When trigonal Li2Tl3MoF9 [P-3m1, #164] is calculated with r2SCAN+U, the basal-plane hole effective mass is 5.4 m_0 and the c-axis hole mass mh,c is 12 m_0. When eriochalcite (CuCl2·2H2O) is calculated with r2SCAN+U+rVV10, the Vzz(Cl) is 8.87 ×10²¹ V/m², the η of the EFG at Cl is 0.38, the absolute value of eQV_zz/h at the chlorine nucleus is 17.5 MHz and the frequency of the uppermost Cl NQR line is 8.97 MHz. We ran r2SCAN+rVV10 on triclinic C24H20N2O12 [P-1, #2] and found that its Vzz(N) is 2.98 ×10²¹ V/m², its η of the EFG at N is 0.21, its absolute value of eQV_zz/h at the nitrogen nucleus is 1.47 MHz and its frequency of the uppermost N NQR line is 1.18 MHz. We ran r2SCAN+rVV10 on tetragonal Cs5AsP4Se12 [P42/m, #84] and found that its energy spacing of the two uppermost valence bands is 0.05 eV. We ran r2SCAN meta-GGA on trigonal aluminium oxide [P-31c, #163] and found that its dNN(Al–O) is 1.83 angstrom. We ran r2SCAN meta-GGA on Rb2ScNp3O12 [R-3m] and found that its magnetic moment is 0.00 μ_B/atom. We ran r2SCAN+rVV10 on CoPaTe2 [P1] and found that its mean atomic volume is 26.1 A^3/atom. When C5H9AuBr3N [Pnma] is calculated with r2SCAN+rVV10, the average QTAIM charge of N is -1.44 e, the average QTAIM charge of H is 0.04 e, the average QTAIM charge of Au is 0.63 e, the average QTAIM charge of C is 0.28 e and the average QTAIM charge of Br is -0.31 e. When trigonal PmTiSbO6 [P-31c, #163] is calculated with r2SCAN shifted to the HSE06 gap (remark: 4f levels left out), the energy at which direct absorption first reaches 1 per micrometre is 5.01 eV, the calculated excess of the optical onset over the energy gap is 0.21 eV, the energy at which direct absorption first reaches 10 per micrometre is 5.17 eV, the α_dir(589 nm) is 0.00 per μm and the theoretical maximum power conversion efficiency of a 0.5 μm thick solar cell from direct absorption is 0.0 %. When cubic Sr2LuFeO6 [Fm-3m, #225] is calculated with r2SCAN+U, the enthalpy of formation is -2.73 eV/atom. We ran r2SCAN meta-GGA on orthorhombic BaPt5Ga2 [Immm, #71] and found that its spectral reflectance R(λ) at 450 nm is 60 %, its spectral reflectance R(λ) at 550 nm is 59 %, its spectral reflectance R(λ) at 633 nm is 59 % and its spectral reflectance R(λ) at 650 nm is 59 %. When hexagonal metallic rhodium [P63/mmc, #194] is calculated with r2SCAN meta-GGA, the enthalpy of formation is 0.02 eV/atom.